Calculated properties

[DFT (r2SCAN)] hexagonal Ti4GaAlN2(11-20) slab (P-6m2, No. 187), slab thickness = 5.9 Å: surface energy = 2.28 J/m2
[DFT (r2SCAN)] trigonal Ba3OS2 (P-3m1, No. 164), neutral vacancy on the Ba sublattice (VBa) (next to 3 O and 3 S), supercell of 24 atoms: calculated widest gap near the Fermi level = 2.582 eV, calculated gap between filled and empty levels = 0.000 eV
[DFT (PBEsol)] tetragonal Cs2RhF4Cl2(100) slab (I4/mmm, No. 139), slab thickness = 13.8 Å: net magnetic moment = 0.11 μB/atom
[DFT-LDA] rhombohedral Pb3Sn2STe4(11-20) slab (R3m, No. 160), slab thickness = 6.7 Å: ionization energy = 4.69 eV